TiW₃Si₈ (titanium tungsten silicide) [P4/mmm, tetragonal] was studied in r2SCAN, with independent particles, where its film's extinction coefficient k at 365 nm equals 2.15 and its film's refractive index n at 365 nm equals 4.15. CuBe₂GaS₄ (copper beryllium gallium sulfide) [I-4, tetragonal] (carriers: electrons) was studied in PBEsol, with the gap widened to HSE06's, where its electronic permittivity with the gap widened to HSE06's equals 5.6 and its static permittivity with the gap widened to HSE06's equals 8.1.